First-principles data

Mn4AlGa3Ge4 (space group I4mm) by HSE06 (remark: doubtful) → mixing energy relative to MnGaGe and MnAlGe in the P4/nmm structure 2.849 meV/atom